Relaxed structures from a DFT study of these cases:
- an O vacancy with added F near the interface of HfSiO4 on Si(001)
- an O vacancy near the interface of HfSiO4 on Si(001)

They can include metastable forms and reference structures, such as a clean host or a free molecule. Learned potentials proposed many of the starting structures, and made any amorphous part.

A periodic cell (FH4Hf19O88Si123, net moment 1 μB), relaxed in r2SCAN:
235
Lattice="10.8885 0 0 0 10.8885 0 -1.2979 0.0441 32.6726" pbc="T T T"
O 1.207 3.931 0.073
O 3.604 6.816 0.09
O 9.252 1.428 0.152
Si 0.257 5.224 0.442
Si 4.838 5.769 0.417
Si 5.628 10.241 0.427
Si 8.111 2.503 0.629
Si 7.44 8.65 0.609
Si 10.358 0.344 0.687
Si 2.288 2.88 0.742
Si 2.552 7.924 0.716
Si 9.337 4.183 1.726
Si 6.484 1.235 1.753
Si 6.459 6.872 1.78
Si 3.847 9.528 1.845
Si 3.853 4.151 1.892
Si 9.191 9.567 1.875
Si 1.047 1.413 2.042
Si 1.108 6.724 2.053
Si 5.196 2.683 3.138
Si 7.894 5.49 3.077
Si 10.562 8.171 3.211
Si 2.473 10.883 3.221
Si 7.857 0.025 3.268
Si 10.585 2.848 3.283
Si 5.131 8.149 3.267
Si 2.511 5.425 3.374
Si 6.566 4.087 4.482
Si 3.811 1.386 4.564
Si 9.226 1.425 4.588
Si 9.194 6.818 4.554
Si 1.082 9.525 4.556
Si 6.502 9.532 4.607
Si 1.085 4.103 4.676
Si 3.826 6.827 4.682
Si 5.148 0.024 5.949
Si 10.614 0.032 5.906
Si 7.878 2.77 5.943
Si 5.22 5.427 5.931
Si 2.448 2.709 5.973
Si 10.578 5.491 5.951
Si 2.425 8.197 5.973
Si 7.865 8.169 5.955
Si 1.074 1.356 7.321
Si 6.517 1.394 7.287
Si 3.824 4.095 7.287
Si 9.239 4.116 7.319
Si 1.054 6.84 7.308
Si 6.531 6.8 7.331
Si 3.788 9.562 7.326
Si 9.25 9.553 7.267
Si 7.881 0.017 8.631
Si 2.443 5.468 8.63
Si 2.43 0.016 8.707
Si -0.286 2.739 8.673
Si 5.17 2.748 8.662
Si 7.89 5.458 8.711
Si -0.294 8.206 8.661
Si 5.151 8.179 8.678
Si 3.819 1.399 10.02
Si 9.213 1.372 10.01
Si 1.103 4.113 10.003
Si 3.77 6.82 10.027
Si 9.25 6.852 10.033
Si 1.063 9.529 10.047
Si 6.536 9.55 10.015
Si 6.508 4.094 10.053
Si 5.177 0.036 11.378
Si 7.848 2.701 11.412
Si 2.487 2.784 11.381
Si -0.254 5.485 11.361
Si 5.136 5.473 11.4
Si 2.419 8.168 11.426
Si 7.879 8.191 11.412
Si -0.321 10.898 11.371
Si 1.095 1.385 12.622
Si 9.243 4.118 12.65
Si 3.826 9.559 12.713
Si 6.48 1.359 12.829
Si 3.825 4.126 12.816
Si 1.068 6.8 12.808
Si 6.483 6.838 12.753
Si 9.224 9.558 12.781
Si -0.239 2.763 13.946
Si 2.432 0.05 14.008
Si 7.849 5.402 14.041
Si -0.327 8.169 14.147
Si 5.159 8.244 14.149
Si 5.151 2.754 14.236
Si 2.466 5.479 14.207
Si 7.84 10.866 14.195
Si 9.296 1.445 15.285
Si 1.056 4.045 15.421
Si 9.079 6.83 15.412
Si 1.134 9.556 15.375
Si 3.663 1.4 15.49
Si 6.602 4.081 15.573
Si 3.843 6.875 15.557
Si 6.525 9.5 15.667
Si -0.16 0.17 16.59
Si -0.496 5.329 16.607
Si 5.616 5.877 16.72
Si 8.359 2.964 16.82
Si 2.714 8.545 16.828
Si 4.895 10.802 16.813
Si 1.994 2.435 16.912
Si 7.323 7.548 16.9
O 9.364 4.211 17.227
O 0.887 1.249 17.29
O 3.849 9.646 17.443
H 9.966 10.316 17.622
O 0.297 6.249 17.661
O 5.356 0.819 18.095
O 8.206 2.035 18.103
H 5.245 5.506 18.106
O 2.022 8.269 18.27
O 2.335 2.957 18.385
O 7.647 7.554 18.493
Hf 0.556 7.228 19.343
O 3.137 0.636 19.571
Si 4.763 1.002 19.594
O -0.329 0.478 19.84
O 9.891 8.607 19.831
Hf 8.817 1.721 20.01
O 9.814 5.912 19.996
O 4.144 7.742 19.986
Hf 3.172 9.439 19.98
Hf 1.492 2.092 20.07
O 5.06 2.454 20.21
O -0.128 3.273 20.162
O 4.32 5.055 20.204
O 7.46 0.39 20.285
O 1.94 6.286 20.293
O 8.304 3.676 20.389
Hf 8.242 7.311 20.393
O 1.239 9.21 20.375
O 5.165 10.533 20.461
Si -0.25 9.892 20.602
Si 9.694 4.408 20.709
Si 3.522 6.395 20.68
Si 4.231 3.643 20.996
O 2.692 3.203 21.105
O 7.576 9 21.277
Si 6.586 10.361 21.435
O 7.031 6.246 21.657
O 1.451 0.899 21.827
O 9.2 1.712 22.103
O 3.185 9.731 22.061
O -0.633 10.045 22.13
O 9.911 4.749 22.28
O 3.647 6.614 22.255
O 9.281 7.374 22.355
O 4.886 3.917 22.479
O 6.815 0.572 22.639
O 5.714 9.225 22.607
Si 2.675 0.275 22.727
O 3.855 1.329 22.913
Si 7.925 1.652 23.14
Si 9.647 6.038 23.226
Hf 7.335 8.01 23.207
Hf 6.526 5.058 23.338
O 7.188 3.072 23.41
Hf 4.125 8.177 23.362
Hf -0.164 0.608 23.463
O 5.725 6.959 23.922
F 0.413 2.363 24.029
O 2.087 7.97 24.032
O 8.233 5.899 24.053
O 1.893 10.831 24.103
Hf 4.635 2.651 24.168
O 0.033 6.189 24.178
O 8.774 0.961 24.368
O 7.83 9.096 24.699
Si 1.337 6.801 24.889
O 5.675 1.259 25.047
O -0.227 10.104 25.043
O 5.633 4.411 25.18
O 2.435 5.644 25.212
O 3.975 9.2 25.197
O 3.116 3.106 25.343
Hf 1.708 9.441 25.721
Hf 8.834 10.323 25.807
Si 2.547 4.359 26.192
O 0.95 7.671 26.201
Si 5.894 1.083 26.613
Si 4.526 9.257 26.717
O 1.091 4.241 26.928
O 7.426 0.656 26.963
O -1.071 1.162 26.976
O 5.666 8.167 27.095
O 5.036 10.724 27.13
Hf 5.711 4.42 27.199
O 5.632 2.493 27.321
O 1.227 10.605 27.279
O 8.961 9.173 27.428
O 3.589 4.613 27.455
O 3.169 9.062 27.565
O 7.625 4.721 27.741
Si 0.206 0.76 27.825
O 1.123 2.003 28.41
Si 5.803 7.644 28.647
Hf 8.406 1.085 28.697
O 5.193 6.136 28.659
Hf 0.602 4.082 28.763
O 9.568 3.209 28.893
Si 8.465 8.889 28.924
Si 8.646 4.601 28.986
O 7.384 7.67 29.037
O 3.534 0.837 29.083
O -0.921 5.614 29.057
O -0.591 0.295 29.201
O 7.842 10.26 29.51
Si 2.303 1.688 29.587
O 5.245 3.795 29.567
O 1.62 5.71 29.634
O 4.909 8.552 29.624
Hf 3.343 9.757 29.637
Hf 3.681 5.034 29.676
O 7.182 2.069 29.816
O -1.085 8.502 29.83
O 2.402 3.302 29.898
O 1.609 8.756 29.936
O 7.725 4.556 30.335
Si 6.552 3.402 30.435
Hf 0.178 7.007 30.373
O 1.569 0.668 30.628
Hf 0.199 10.092 30.736
O 3.98 5.385 31.582
O 3.841 10.254 31.563
O -0.948 6.095 31.72
H 6.577 8.285 31.92
O 6.121 3.205 31.978
O 0.401 8.415 32.066
O -1.032 10.778 32.061
H 1.696 2.214 32.332

A periodic cell (FH4Hf19O88Si123, charge -1), relaxed in r2SCAN:
235
Lattice="10.8885 0 0 0 10.8885 0 -1.2979 0.0441 32.6726" pbc="T T T"
O 1.215 3.922 0.081
O 3.606 6.806 0.087
O 9.26 1.418 0.158
Si 4.84 5.76 0.425
Si 5.633 10.232 0.438
Si 0.263 5.214 0.455
Si 8.118 2.492 0.64
Si 7.445 8.642 0.624
Si 10.364 0.333 0.695
Si 2.558 7.914 0.725
Si 2.295 2.873 0.755
Si 9.341 4.173 1.737
Si 6.49 1.227 1.764
Si 6.463 6.862 1.79
Si 3.859 4.144 1.904
Si 3.852 9.519 1.853
Si 9.198 9.559 1.887
Si 1.054 1.402 2.05
Si 1.114 6.715 2.063
Si 7.899 5.481 3.089
Si 5.202 2.676 3.15
Si 10.569 8.162 3.224
Si 2.479 10.875 3.233
Si 7.863 0.017 3.28
Si 10.592 2.837 3.292
Si 5.135 8.14 3.278
Si 2.517 5.419 3.386
Si 6.572 4.079 4.498
Si 3.817 1.378 4.578
Si 9.233 1.417 4.602
Si 9.199 6.81 4.567
Si 1.089 9.516 4.571
Si 6.508 9.524 4.621
Si 1.091 4.094 4.688
Si 3.832 6.82 4.697
Si 10.621 0.024 5.918
Si 5.226 5.421 5.943
Si 5.154 0.017 5.961
Si 2.453 2.702 5.984
Si 7.886 2.762 5.955
Si 10.584 5.482 5.962
Si 2.432 8.19 5.987
Si 7.871 8.161 5.966
Si 1.081 1.349 7.338
Si 6.524 1.387 7.302
Si 3.829 4.088 7.301
Si 9.246 4.109 7.335
Si 1.059 6.831 7.323
Si 6.537 6.793 7.348
Si 9.257 9.546 7.282
Si 3.795 9.554 7.344
Si 2.448 5.46 8.64
Si 7.889 10.899 8.641
Si -0.28 2.733 8.684
Si 5.177 2.741 8.671
Si 7.897 5.452 8.722
Si -0.287 8.198 8.671
Si 5.158 8.171 8.69
Si 2.437 10.898 8.719
Si 3.827 1.395 10.035
Si 9.219 1.366 10.026
Si 1.11 4.107 10.02
Si 3.774 6.811 10.042
Si 9.258 6.845 10.049
Si 6.545 9.544 10.032
Si 6.514 4.087 10.069
Si 1.068 9.523 10.062
Si 5.187 0.03 11.384
Si 7.853 2.695 11.42
Si 2.496 2.777 11.387
Si -0.248 5.479 11.371
Si 5.142 5.467 11.407
Si 2.424 8.16 11.432
Si 7.888 8.186 11.421
Si -0.314 10.893 11.379
Si 1.103 1.382 12.636
Si 9.251 4.109 12.666
Si 3.833 9.553 12.72
Si 6.488 1.352 12.845
Si 3.832 4.119 12.829
Si 1.073 6.795 12.824
Si 6.494 6.827 12.765
Si 9.233 9.556 12.797
Si -0.228 2.757 13.944
Si 2.442 0.042 14.002
Si 7.853 5.396 14.04
Si 5.168 8.241 14.145
Si 5.156 2.746 14.242
Si 2.47 5.469 14.211
Si -0.322 8.166 14.156
Si 7.851 10.863 14.207
Si 9.309 1.448 15.302
Si 1.055 4.041 15.438
Si 9.085 6.821 15.425
Si 1.147 9.558 15.386
Si 3.666 1.385 15.503
Si 6.609 4.075 15.581
Si 3.852 6.871 15.557
Si 6.527 9.496 15.68
Si -0.14 0.176 16.598
Si -0.497 5.322 16.599
Si 5.628 5.88 16.715
Si 8.361 2.969 16.816
Si 2.727 8.535 16.821
Si 4.9 10.792 16.811
Si 2.006 2.434 16.902
Si 7.328 7.549 16.89
O 9.363 4.213 17.249
O 0.897 1.252 17.333
O 3.855 9.637 17.479
H 9.983 10.311 17.62
O 0.3 6.236 17.669
O 5.359 0.818 18.095
O 8.2 2.043 18.11
H 5.259 5.517 18.104
O 2.041 8.249 18.272
O 2.354 2.962 18.381
O 7.647 7.547 18.494
Hf 0.558 7.219 19.332
O 3.139 0.632 19.575
Si 4.766 0.996 19.589
O -0.335 0.476 19.84
O 9.893 8.598 19.832
Hf 3.174 9.425 19.927
Hf 8.814 1.724 19.999
Hf 1.489 2.081 20.03
O 9.812 5.906 20.001
O 4.148 7.732 20.009
O 5.062 2.445 20.216
O -0.134 3.264 20.155
O 4.311 5.046 20.207
O 7.467 0.385 20.285
O 1.934 6.283 20.306
O 8.3 3.674 20.408
Hf 8.243 7.306 20.377
O 1.243 9.221 20.353
O 5.17 10.524 20.452
Si -0.247 9.889 20.592
Si 9.696 4.402 20.709
Si 3.516 6.384 20.688
Si 4.219 3.63 20.99
O 2.683 3.185 21.094
O 7.576 8.993 21.273
Si 6.586 10.354 21.424
O 7.027 6.242 21.657
O 1.443 0.899 21.82
O 3.183 9.721 22.04
O 9.201 1.707 22.11
O -0.629 10.034 22.123
O 9.925 4.743 22.28
O 3.644 6.594 22.266
O 9.276 7.365 22.363
O 4.875 3.908 22.475
O 6.814 0.559 22.636
O 5.713 9.218 22.603
Si 2.67 0.263 22.703
O 3.853 1.314 22.912
Si 7.92 1.643 23.136
Si 9.644 6.027 23.227
Hf 7.33 8.003 23.197
Hf 6.515 5.057 23.324
Hf 4.115 8.177 23.343
Hf -0.164 0.606 23.448
O 7.164 3.054 23.412
O 5.72 6.953 23.915
O 8.228 5.873 24.049
O 2.078 7.96 24.024
F 0.41 2.35 24.055
O 1.893 10.816 24.086
Hf 4.648 2.633 24.155
O 0.024 6.178 24.19
O 8.767 0.951 24.368
O 7.832 9.079 24.701
Si 1.334 6.792 24.888
O 5.679 1.24 25.047
O -0.228 10.096 25.032
O 5.637 4.405 25.183
O 2.433 5.636 25.214
O 3.968 9.181 25.197
O 3.131 3.101 25.335
Hf 1.705 9.436 25.703
Hf 8.835 10.312 25.797
Si 2.557 4.347 26.188
O 0.952 7.667 26.199
Si 5.897 1.067 26.613
Si 4.522 9.24 26.717
O 1.103 4.223 26.931
O 7.428 0.64 26.967
O -1.067 1.152 26.978
O 5.666 8.153 27.094
O 5.037 10.708 27.127
Hf 5.717 4.406 27.193
O 5.636 2.478 27.322
O 1.239 10.606 27.259
O 8.972 9.166 27.425
O 3.597 4.602 27.454
O 3.174 9.047 27.576
O 7.633 4.704 27.741
Si 0.213 0.748 27.821
O 1.127 1.989 28.416
Si 5.811 7.629 28.646
Hf 8.414 1.068 28.696
O 5.202 6.121 28.662
Hf 0.61 4.071 28.765
O 9.576 3.194 28.895
Si 8.477 8.875 28.92
Si 8.653 4.585 28.987
O 7.394 7.656 29.027
O 3.536 0.822 29.091
O -0.915 5.598 29.059
O -0.58 0.272 29.196
O 7.852 10.243 29.511
Si 2.305 1.674 29.595
O 5.25 3.778 29.575
O 1.627 5.697 29.637
O 4.922 8.537 29.628
Hf 3.354 9.741 29.646
Hf 3.691 5.02 29.682
O 7.19 2.054 29.814
O -1.076 8.485 29.83
O 2.408 3.289 29.901
O 1.619 8.746 29.944
O 7.732 4.54 30.335
Si 6.56 3.385 30.439
Hf 0.186 6.993 30.385
O 1.569 0.661 30.639
Hf 0.203 10.08 30.744
O 3.982 5.375 31.586
O 3.851 10.241 31.569
O -0.941 6.081 31.726
H 6.58 8.28 31.932
O 6.131 3.189 31.982
O 0.404 8.404 32.071
O -1.033 10.768 32.061
H 1.706 2.212 32.342

A periodic cell (FH4Hf19O88Si123, charge -1), relaxed in r2SCAN:
235
Lattice="10.8885 0 0 0 10.8885 0 -1.2979 0.0441 32.6726" pbc="T T T"
O 1.183 3.94 0.076
O 3.589 6.817 0.098
O 9.234 1.422 0.158
Si 4.826 5.758 0.376
Si 5.616 10.234 0.441
Si 0.213 5.211 0.487
Si 8.081 2.485 0.639
Si 7.428 8.643 0.622
Si 10.342 0.339 0.692
Si 2.263 2.883 0.747
Si 2.534 7.915 0.724
Si 9.306 4.162 1.749
Si 6.469 1.22 1.776
Si 6.44 6.856 1.771
Si 3.847 4.149 1.879
Si 3.829 9.522 1.851
Si 9.182 9.562 1.885
Si 1.03 1.411 2.048
Si 1.097 6.716 2.073
Si 5.18 2.683 3.143
Si 7.875 5.487 3.088
Si 10.553 8.168 3.225
Si 2.461 10.884 3.228
Si 7.849 0.014 3.285
Si 10.569 2.837 3.299
Si 5.12 8.139 3.266
Si 2.51 5.417 3.379
Si 6.552 4.083 4.495
Si 3.8 1.384 4.574
Si 9.216 1.416 4.607
Si 9.183 6.813 4.565
Si 1.075 9.524 4.569
Si 6.491 9.52 4.617
Si 1.078 4.098 4.682
Si 3.82 6.822 4.692
Si 10.609 0.029 5.92
Si 5.213 5.426 5.942
Si 5.141 0.021 5.954
Si 2.439 2.707 5.982
Si 7.871 2.768 5.952
Si 10.573 5.488 5.956
Si 2.421 8.194 5.981
Si 7.858 8.164 5.965
Si 1.071 1.354 7.337
Si 6.512 1.391 7.299
Si 3.818 4.093 7.299
Si 9.236 4.114 7.33
Si 1.049 6.837 7.318
Si 6.527 6.796 7.348
Si 9.246 9.55 7.281
Si 3.785 9.559 7.339
Si 7.88 0.017 8.638
Si 2.44 5.468 8.637
Si 2.43 0.017 8.716
Si -0.288 2.741 8.682
Si 5.169 2.748 8.668
Si 7.891 5.458 8.719
Si -0.295 8.204 8.667
Si 5.15 8.179 8.687
Si 3.822 1.402 10.033
Si 9.213 1.373 10.022
Si 1.104 4.114 10.018
Si 3.769 6.819 10.039
Si 9.252 6.852 10.047
Si 6.539 9.55 10.031
Si 6.509 4.093 10.064
Si 1.062 9.529 10.057
Si 5.184 0.04 11.382
Si 7.85 2.704 11.416
Si 2.494 2.787 11.385
Si -0.251 5.489 11.369
Si 5.141 5.476 11.403
Si 2.421 8.169 11.428
Si 7.886 8.194 11.42
Si -0.316 10.902 11.373
Si 1.102 1.388 12.63
Si 9.248 4.118 12.661
Si 3.83 9.562 12.718
Si 6.487 1.362 12.842
Si 3.832 4.131 12.827
Si 1.073 6.806 12.821
Si 6.493 6.835 12.765
Si 9.233 9.566 12.794
Si -0.227 2.766 13.934
Si 2.442 0.053 14.002
Si 7.857 5.405 14.04
Si 5.168 8.252 14.142
Si 5.159 2.758 14.24
Si 2.474 5.484 14.208
Si -0.317 8.18 14.152
Si 7.851 10.875 14.202
Si 9.313 1.46 15.295
Si 1.06 4.048 15.425
Si 9.093 6.833 15.42
Si 1.151 9.57 15.39
Si 3.671 1.396 15.5
Si 6.612 4.084 15.583
Si 3.855 6.886 15.56
Si 6.528 9.508 15.674
Si -0.135 0.194 16.595
Si -0.486 5.33 16.586
Si 5.635 5.894 16.712
Si 8.375 2.982 16.81
Si 2.736 8.556 16.827
Si 4.907 10.806 16.81
Si 2.012 2.448 16.893
Si 7.336 7.563 16.879
O 9.372 4.229 17.246
O 0.903 1.27 17.333
O 3.861 9.66 17.492
H 9.985 10.343 17.626
O 0.333 6.226 17.66
O 5.373 0.832 18.094
O 8.242 2.062 18.116
H 5.271 5.537 18.104
O 2.051 8.272 18.281
O 2.367 2.977 18.375
O 7.663 7.567 18.482
Hf 0.595 7.204 19.316
O 3.168 0.662 19.612
Si 4.801 1.02 19.594
O 9.939 8.608 19.789
O -0.28 0.479 19.864
Hf 3.213 9.449 19.948
Hf 8.865 1.745 19.988
Hf 1.545 2.124 20.035
O 9.835 5.909 19.989
O 4.176 7.756 20.003
O 5.111 2.471 20.2
O -0.093 3.285 20.153
O 4.358 5.069 20.203
O 7.519 0.418 20.295
O 1.976 6.279 20.29
Hf 8.267 7.318 20.361
O 1.29 9.227 20.387
O 8.344 3.667 20.451
O 5.217 10.557 20.462
Si -0.203 9.874 20.553
Si 9.736 4.418 20.718
Si 3.554 6.402 20.684
Si 4.287 3.656 20.994
O 2.745 3.207 21.098
O 7.634 9.022 21.258
Si 6.639 10.375 21.434
O 7.069 6.279 21.626
O 1.44 0.979 21.919
O 9.345 1.697 22.129
O 3.199 9.774 22.07
O -0.59 9.965 22.113
O 9.986 4.765 22.285
O 3.677 6.626 22.256
O 9.334 7.392 22.321
O 4.972 3.925 22.457
O 6.939 0.566 22.649
O 5.76 9.252 22.585
Si 2.717 0.319 22.753
O 3.913 1.347 22.919
Si 8.039 1.655 23.149
Si 9.704 6.073 23.211
Hf 7.383 8.027 23.18
Hf 6.579 5.078 23.334
Hf 4.166 8.197 23.349
Hf -0.131 0.443 23.385
O 7.28 3.063 23.401
O 5.77 6.986 23.892
O 8.283 5.938 24.023
O 2.167 7.925 24.077
O 1.894 10.886 24.124
Hf 4.833 2.624 24.158
O 0.065 6.237 24.177
O 8.926 0.981 24.37
O 7.87 9.147 24.651
Si 1.404 6.738 24.921
O 5.833 1.19 25.022
O -0.2 10.018 24.975
O 5.771 4.448 25.132
F 1.204 3.212 25.21
O 2.416 5.514 25.204
O 4.011 9.238 25.176
O 3.509 3.067 25.464
Hf 1.762 9.395 25.754
Hf 8.888 10.293 25.832
Si 2.335 4.112 26.081
O 1.016 7.633 26.223
Si 5.956 1.05 26.602
Si 4.541 9.276 26.708
O 7.464 0.572 26.97
O -1.071 1.149 26.956
O 5.66 8.17 27.08
O 5.038 10.741 27.126
O 1.069 4.447 27.175
Hf 5.583 4.383 27.154
O 5.746 2.459 27.312
O 1.173 10.576 27.259
O 8.967 9.098 27.407
O 3.497 4.492 27.468
O 3.161 9.089 27.524
Si 0.192 0.76 27.827
O 7.505 4.748 27.764
O 1.107 2.004 28.398
O 5.118 6.124 28.61
Si 5.767 7.614 28.629
Hf 8.379 1.111 28.71
O 9.448 3.186 28.883
Hf 0.515 4.075 28.894
Si 8.439 8.866 28.909
Si 8.536 4.592 28.991
O 7.347 7.655 29.03
O 3.505 0.83 29.076
O -1.024 5.594 29.132
O -0.617 0.307 29.201
O 7.831 10.25 29.471
Si 2.275 1.68 29.59
O 5.173 3.756 29.574
Hf 3.607 4.994 29.612
O 4.875 8.539 29.594
Hf 3.323 9.759 29.66
O 1.539 5.695 29.774
O -1.119 8.5 29.833
O 7.113 2.02 29.852
O 1.592 8.77 29.936
O 2.347 3.275 29.959
Si 6.473 3.363 30.447
O 7.639 4.52 30.356
Hf 0.093 6.976 30.429
O 1.545 0.649 30.623
Hf 0.17 10.078 30.728
O 3.952 5.389 31.54
O 3.838 10.253 31.57
O -1.049 6.107 31.779
H 6.562 8.295 31.926
O 6.058 3.17 31.998
O 0.373 8.403 32.073
O -1.05 10.775 32.062
H 1.653 2.208 32.331

A periodic cell (FH4Hf19O88Si123, charge -1), relaxed in r2SCAN:
235
Lattice="10.8885 0 0 0 10.8885 0 -1.2979 0.0441 32.6726" pbc="T T T"
O 9.273 1.439 0.14
O 1.218 3.964 0.063
O 3.62 6.837 0.104
Si 4.849 5.789 0.445
Si 5.648 10.264 0.418
Si 0.261 5.249 0.453
Si 8.129 2.508 0.633
Si 7.451 8.662 0.612
Si 10.387 0.361 0.678
Si 2.29 2.901 0.734
Si 2.564 7.95 0.714
Si 9.348 4.194 1.732
Si 6.503 1.244 1.76
Si 6.474 6.89 1.796
Si 3.863 9.551 1.839
Si 3.862 4.158 1.896
Si 9.213 9.582 1.866
Si 1.06 1.434 2.046
Si 1.123 6.746 2.055
Si 5.209 2.693 3.142
Si 7.906 5.5 3.087
Si 2.487 0.012 3.221
Si 10.573 8.185 3.215
Si 7.877 0.032 3.27
Si 10.596 2.861 3.29
Si 5.14 8.169 3.272
Si 2.521 5.438 3.376
Si 6.577 4.096 4.492
Si 3.824 1.396 4.572
Si 9.24 1.433 4.595
Si 9.208 6.829 4.562
Si 1.097 9.538 4.56
Si 6.518 9.543 4.615
Si 1.097 4.115 4.683
Si 3.839 6.839 4.686
Si 10.628 0.041 5.911
Si 7.89 2.776 5.947
Si 5.23 5.437 5.935
Si 5.161 0.033 5.955
Si 2.458 2.718 5.977
Si 10.59 5.499 5.958
Si 2.437 8.205 5.977
Si 7.876 8.175 5.961
Si 1.087 1.363 7.332
Si 6.531 1.401 7.297
Si 3.835 4.102 7.295
Si 9.251 4.12 7.328
Si 1.067 6.846 7.316
Si 6.542 6.805 7.342
Si 3.802 9.565 7.335
Si 9.264 9.56 7.275
Si 7.893 0.02 8.635
Si 2.452 5.47 8.634
Si 2.442 0.019 8.711
Si -0.277 2.743 8.679
Si 5.182 2.753 8.664
Si 7.901 5.46 8.715
Si -0.282 8.209 8.663
Si 5.161 8.18 8.685
Si 3.834 1.401 10.026
Si 9.224 1.373 10.022
Si 1.113 4.115 10.015
Si 3.779 6.818 10.038
Si 9.263 6.854 10.04
Si 6.551 9.55 10.026
Si 6.518 4.095 10.063
Si 1.073 9.53 10.056
Si 5.192 0.034 11.377
Si 7.855 2.699 11.415
Si 2.499 2.778 11.377
Si -0.247 5.488 11.365
Si 5.146 5.471 11.403
Si 2.426 8.165 11.428
Si 7.894 8.19 11.414
Si -0.313 10.894 11.375
Si 1.11 1.377 12.626
Si 9.25 4.116 12.658
Si 3.839 9.553 12.714
Si 6.494 1.35 12.843
Si 3.833 4.118 12.82
Si 1.071 6.803 12.821
Si 6.501 6.832 12.759
Si 9.235 9.554 12.799
Si -0.227 2.756 13.921
Si 2.445 0.033 13.998
Si 7.854 5.4 14.039
Si 5.179 8.244 14.14
Si 5.154 2.739 14.233
Si 2.47 5.47 14.195
Si -0.323 8.167 14.166
Si 7.849 10.855 14.211
Si 9.319 1.446 15.282
Si 1.054 4.036 15.413
Si 9.08 6.819 15.437
Si 1.156 9.556 15.397
Si 3.671 1.37 15.497
Si 3.861 6.864 15.535
Si 6.601 4.071 15.569
Si 6.526 9.487 15.699
Si -0.129 0.189 16.593
Si -0.503 5.298 16.584
Si 5.613 5.862 16.717
Si 8.352 2.957 16.787
Si 2.737 8.505 16.818
Si 4.896 10.786 16.832
Si 2.018 2.44 16.874
Si 7.315 7.527 16.915
O 9.359 4.19 17.233
O 0.899 1.272 17.348
O 3.851 9.62 17.504
H 9.974 10.321 17.595
O 0.305 6.18 17.67
O 5.339 0.82 18.113
O 8.179 2.029 18.079
H 5.217 5.493 18.099
O 2.391 2.982 18.343
O 2.085 8.156 18.268
O 7.607 7.503 18.519
Hf 0.561 7.145 19.333
O 3.135 0.616 19.6
Si 4.763 0.978 19.621
O -0.373 0.42 19.789
O 9.879 8.531 19.762
Hf 3.19 9.372 19.886
Hf 8.807 1.698 19.952
Hf 1.51 2.102 19.967
O 9.808 5.869 20.029
O 4.133 7.679 20.113
O -0.11 3.261 20.164
O 7.484 0.353 20.273
O 5.071 2.408 20.277
O 1.935 6.206 20.311
O 1.238 9.193 20.282
O 8.329 3.628 20.436
O 4.346 4.994 20.358
Hf 8.203 7.246 20.416
O 5.184 10.494 20.45
Si -0.266 9.82 20.478
Si 9.711 4.375 20.757
Si 3.495 6.318 20.776
O 2.675 3.148 21.097
Si 4.234 3.558 21.117
O 7.573 8.966 21.291
Si 6.599 10.341 21.442
O 7.004 6.209 21.677
O 1.352 0.922 21.775
O 3.136 9.718 21.982
O -0.643 9.882 22.044
O 9.303 1.634 22.064
O 9.966 4.739 22.331
O 3.541 6.545 22.355
O 9.262 7.344 22.358
Si 2.623 0.262 22.605
O 6.889 0.588 22.614
O 4.838 3.761 22.63
O 5.706 9.242 22.619
O 3.816 1.285 22.824
Si 7.988 1.689 23.1
Hf 7.308 7.973 23.23
Hf -0.225 0.406 23.265
O 7.447 3.188 23.283
Si 9.627 6.037 23.265
Hf 4.098 8.174 23.33
Hf 6.473 4.954 23.403
O 5.687 6.962 23.922
O 2.02 8.13 23.983
O 1.77 10.89 23.959
O 8.202 5.906 24.074
O 0.004 6.271 24.238
O 8.882 1.031 24.323
Hf 4.325 2.439 24.37
O 7.874 9.16 24.648
Si 1.268 7.022 24.91
O 5.945 1.448 24.956
O -0.236 10.159 24.983
O 2.83 3.459 25.194
O 5.618 4.357 25.221
O 3.997 9.163 25.158
O 2.42 5.98 25.38
F 3.464 1.031 25.567
Hf 1.811 9.633 25.697
Hf 8.851 10.394 25.788
Si 2.471 4.61 26.226
O 0.901 7.944 26.187
Si 5.976 1.134 26.519
Si 4.603 9.254 26.658
O 7.527 0.847 26.937
O -1.01 1.244 26.953
O 1.026 4.451 26.991
O 5.345 10.628 26.985
O 5.619 8.056 27.065
Hf 5.675 4.393 27.215
O 5.5 2.466 27.286
O 1.207 10.626 27.31
O 8.944 9.253 27.411
O 3.564 4.688 27.471
O 3.242 9.234 27.522
Si 0.232 0.828 27.829
O 7.604 4.687 27.757
O 1.172 2.074 28.37
Si 5.801 7.648 28.645
Hf 8.438 1.166 28.697
O 5.218 6.136 28.741
Hf 0.598 4.131 28.811
O 9.569 3.239 28.934
Si 8.462 8.958 28.911
O 3.603 0.888 29.023
Si 8.627 4.622 29.006
O 7.386 7.733 29.017
O -0.948 5.645 29.082
O -0.567 0.383 29.211
Si 2.366 1.732 29.531
O 7.858 10.332 29.501
O 5.216 3.787 29.58
O 4.908 8.593 29.588
Hf 3.359 9.82 29.614
Hf 3.687 5.07 29.713
O 1.609 5.744 29.694
O 7.175 2.111 29.804
O -1.078 8.562 29.809
O 2.426 3.333 29.907
O 1.63 8.793 29.913
Si 6.534 3.424 30.445
O 7.699 4.59 30.351
Hf 0.157 7.047 30.385
O 1.642 0.674 30.548
Hf 0.232 10.13 30.704
O 3.877 10.298 31.548
O 4.001 5.403 31.613
O -0.962 6.135 31.734
H 6.581 8.288 31.921
O 6.121 3.21 31.989
O 0.424 8.441 32.05
O -0.973 10.817 32.059
H 1.677 2.228 32.312
